Computed values

Crystal & Symmetry & Case & Functional & Remark & Result \\
\hline
HfN & Fm-3m & freestanding 0.64-nm-thick (110)-oriented thin film, 4 atomic layers, in a competing nonmagnetic state & RPBE on rescaled r2SCAN geometries & functionals differ widely on its moments & E − E$_{ref}$ per 8-atom cell (ref. = spin state with local moments up to 0.34 μB and a summed moment of 0.7 μB) 0.058 eV \\
reaction of Al(CH$_3$)$_2$(NH$_2$) with NH$_3$ to form Al(CH$_3$)(NH$_2$)$_2$ and CH$_4$ in the gas phase & - & - & transition-state theory with Eckart tunneling on r2SCAN-D4//ωB97X-D3(BJ) & the same calculation in ωB97M-V missed its lab check on rates & log10(k$_∞$/cm³ molecule⁻¹ s⁻¹) at 100 °C -15.6; log10(k$_∞$/cm³ molecule⁻¹ s⁻¹) at 200 °C -15.0; log10(k$_∞$/cm³ molecule⁻¹ s⁻¹) at 300 °C -14.6; log10(k$_∞$/cm³ molecule⁻¹ s⁻¹) at 400 °C -14.2 \\
a-InZnO (In:Zn = 2:1) & - & O atom (bonded to 3 In and 1 Zn; 3.57 Å from the defect) at an O vacancy (charge 0; the missing O was bonded to 1 In and 3 Zn; nearest metals Zn at 1.9 Å, In at 2.2 Å, Zn at 2.3 Å, Zn at 2.3 Å and In at 3.3 Å) & LAK on r2SCAN geometries & such values missed their lab check; a learned potential made the glass; includes a lasting rearrangement of the glass; the sign means little, as η is near 1 & ¹⁷O QCC (C_Q) 1.26 MHz \\
P21/c monoclinic phase of HfO$_2$ with Al dopants on 12.5% of cation sites and W co-dopants on 6.25% & - & relaxed lattice parameters and positions (zero stress), one Hf$_{26}$Al$_4$W$_2$O$_{64}$ SQS, no configurational averaging & r2SCAN & not checked against measurements & short lattice constant of the pseudocubic cell 5.070 Å; intermediate pseudocubic lattice constant 5.085 Å; longest edge of the pseudocubic cell 5.313 Å \\